Calculated properties

m-Hf$_{0.5}$Zr$_{0.5}$O$_2$ (space group P21/c) with substitutional La at 3.12% and Sc at 3.12% of cation sites plus charge-compensating vacancies at 1.56% of O sites, stress-free, one quasi-random Hf15Zr15LaScO63 cell by r2SCAN+rVV10 → mean static permittivity (at fixed strain) 18.9, lowest principal static permittivity (at fixed strain) 15.8, middle principal static permittivity (at fixed strain) 19.9, highest principal static permittivity (at fixed strain) 20.9
monoclinic (P21/c) ZrO2, clamped to the polar phase's (111) plane at -1% biaxial strain, in its own lowest orientation by LDA (remark: not checked against measurements; the monoclinic phase is strongly distorted) → mean static permittivity (at fixed strain) 23.5, static permittivity normal to the film (at fixed strain, with its long axis at about 55° to the film's normal, its twofold axis at about 55° to the film's normal and the normal within its acute angle) 22.2, mean optical permittivity 5.30, lowest principal static permittivity (at fixed strain) 17.4, middle principal static permittivity (at fixed strain) 22.8, highest principal static permittivity (at fixed strain) 30.4
polar orthorhombic (Pca21) HfO2 with Sc on 6.25% of the cation sites and compensating vacancies on 1.56% of the O sites, (111) film at +1% biaxial strain, one quasi-random Hf30Sc2O63 cell by LDA (remark: not checked against measurements) → mean static permittivity (at fixed strain) 21.9, static permittivity normal to the film (at fixed strain) 21.1, mean optical permittivity 5.11, static permittivity along the long axis a (at fixed strain) 19.5, static permittivity along b (at fixed strain) 23.7, static permittivity along the polar axis c (at fixed strain) 22.6
(Ba, Mo)-codoped t-HfO$_2$ (P42/nmc) with dopants on 6.25% and 6.25% of cation sites, respectively, stress-free, one quasi-random Hf28Ba2Mo2O64 cell by LDA (remark: the same calculation in r2SCAN+rVV10 missed its lab check; the tetragonal cell is distorted, and is tetragonal only on average) → mean static permittivity (at fixed strain) 37.0, lowest principal static permittivity (at fixed strain) 24.2, middle principal static permittivity (at fixed strain) 38.5, highest principal static permittivity (at fixed strain) 48.2
polar orthorhombic (Pca21) Hf0.5Zr0.5O2 with Zn on 6.25% of the cation sites and compensating vacancies on 3.12% of the O sites, stress-free, one quasi-random Hf15Zr15Zn2O62 cell by r²SCAN → mean static permittivity (at fixed strain) 24.0, static permittivity along the long axis a (at fixed strain) 20.6, static permittivity along b (at fixed strain) 24.7, static permittivity along the polar axis c (at fixed strain) 26.5
perovskite-type SrZrO$_3$, (111) film at -2% biaxial strain, space group P21/c, pseudocubic axes a ≤ b ≤ c, single domain at 0 K and fixed strain by PBEsol (remark: not checked against measurements) → mean static permittivity 32.1, static permittivity normal to the film 36.1, static permittivity along a 33.0, static permittivity along b 31.6, static permittivity along c 31.6
ZrO$_2$:Ge (Pca2₁, Ge on 6.25% of cation sites), (111) film at -1% biaxial strain, one quasi-random Zr30Ge2O64 cell by PBEsol (remark: not checked against measurements) → mean static permittivity (at fixed strain) 27.3, static permittivity normal to the film (at fixed strain) 29.6, mean optical permittivity 5.46, static permittivity along the long axis a (at fixed strain) 21.4, static permittivity along b (at fixed strain) 29.3, static permittivity along the polar axis c (at fixed strain) 31.3
polar orthorhombic HfO$_2$ whose cation sites are 6.25% Y and 3.12% Si, with 1.56% of the O sites vacant to compensate, stress-free, one quasi-random Hf29Y2SiO63 cell by PBEsol → mean static permittivity (at fixed strain) 22.7, static permittivity along the long axis a (at fixed strain) 19.8, static permittivity along b (at fixed strain) 24.4, static permittivity along the polar axis c (at fixed strain) 23.9
lanthanum-doped tetragonal ZrO$_2$ (space group P42/nmc) with La on 12.5% of its cation sites and compensating vacancies on 3.12% of its O sites, clamped to the polar phase's (111) plane at 0% biaxial strain, in its own lowest orientation, one quasi-random Zr28La4O62 cell by PBEsol (remark: the same calculation in r2SCAN+rVV10 missed its lab check; the tetragonal cell is distorted, and is tetragonal only on average) → mean static permittivity (at fixed strain) 47.5, static permittivity normal to the film (at fixed strain, with its fourfold axis at about 55° to the film's normal) 37.3, lowest principal static permittivity (at fixed strain) 27.6, middle principal static permittivity (at fixed strain) 41.1, highest principal static permittivity (at fixed strain) 73.7
perovskite SrTiO3 with 1 Ca for Ti and 1 O vacancy in 4 formula units, lowest arrangement found, stress-free, space group Cm, pseudocubic axes a ≤ b ≤ c, single domain at 0 K and fixed strain by r2SCAN+rVV10 with PBEsol's Born charges and ε∞ (remark: this method missed its lab check; the perovskite cell is partly reconstructed; the cell is polar, so this may be a frozen ferroelectric's response; omits the quantum motion that keeps real SrTiO3 non-polar) → mean static permittivity 37.0, static permittivity along a 43.1, static permittivity along b 52.3, static permittivity along c 15.7
Ce-doped m-Hf$_{0.5}$Zr$_{0.5}$O$_2$ (P21/c), 6.25 cat% Ce, clamped to the polar phase's (001) plane at +2% biaxial strain, in its own lowest orientation, one quasi-random Hf15Zr15Ce2O64 cell by r2SCAN+rVV10 (remark: not checked against measurements) → mean static permittivity (at fixed strain) 19.3, static permittivity normal to the film (at fixed strain, with its long axis in the film's plane and its twofold axis in the film's plane) 21.9, mean optical permittivity 4.83, lowest principal static permittivity (at fixed strain) 16.4, middle principal static permittivity (at fixed strain) 19.6, highest principal static permittivity (at fixed strain) 21.9
monoclinic (P21/c) ZrO2 with Sr on 6.25% of the cation sites and compensating vacancies on 3.12% of the O sites, clamped to the polar phase's (001) plane at +2% biaxial strain, in its own lowest orientation, one quasi-random Zr30Sr2O62 cell by r2SCAN+rVV10 (remark: not checked against measurements; the monoclinic phase is strongly distorted) → mean static permittivity (at fixed strain) 20.6, static permittivity normal to the film (at fixed strain, with its long axis in the film's plane and its twofold axis in the film's plane) 23.3, mean optical permittivity 4.74, lowest principal static permittivity (at fixed strain) 17.9, middle principal static permittivity (at fixed strain) 20.5, highest principal static permittivity (at fixed strain) 23.4
tetragonal (P42/nmc) HfO2 with Y on 6.25% of the cation sites and compensating vacancies on 1.56% of the O sites, clamped to the polar phase's (001) plane at -3% biaxial strain, in its own lowest orientation, one quasi-random Hf30Y2O63 cell by PBEsol (remark: the same calculation in r2SCAN+rVV10 missed its lab check) → mean static permittivity (at fixed strain) 41.5, static permittivity normal to the film (at fixed strain, with its fourfold axis along the film's normal) 20.1, lowest principal static permittivity (at fixed strain) 20.1, middle principal static permittivity (at fixed strain) 50.6, highest principal static permittivity (at fixed strain) 53.7
monoclinic (P21/c) HfO2 with Ca on 3.12% of the cation sites and compensating vacancies on 1.56% of the O sites, clamped to the polar phase's (001) plane at -2% biaxial strain, in its own lowest orientation, one quasi-random Hf31CaO63 cell by r2SCAN+rVV10 (remark: not checked against measurements) → mean static permittivity (at fixed strain) 16.3, static permittivity normal to the film (at fixed strain, with its long axis along the film's normal and its twofold axis in the film's plane) 14.3, mean optical permittivity 4.56, lowest principal static permittivity (at fixed strain) 13.9, middle principal static permittivity (at fixed strain) 17.2, highest principal static permittivity (at fixed strain) 17.9
tetragonal (P42/nmc) HfO2 with Ti on 6.25% of the cation sites, clamped to the polar phase's (111) plane at +1% biaxial strain, in its own lowest orientation, one quasi-random Hf30Ti2O64 cell by r2SCAN+rVV10 (remark: this method missed its lab check; the tetragonal cell is distorted, and is tetragonal only on average) → mean static permittivity (at fixed strain) 56.0, static permittivity normal to the film (at fixed strain, with its fourfold axis at about 55° to the film's normal) 61.8, lowest principal static permittivity (at fixed strain) 18.2, middle principal static permittivity (at fixed strain) 49.1, highest principal static permittivity (at fixed strain) 100.6
P21/c HfO$_2$ with 6.25% of the cations replaced by Lu and 6.25% by Nb, stress-free, one quasi-random Hf28Lu2Nb2O64 cell by PBEsol → mean static permittivity (at fixed strain) 19.1, lowest principal static permittivity (at fixed strain) 15.5, middle principal static permittivity (at fixed strain) 19.9, highest principal static permittivity (at fixed strain) 22.0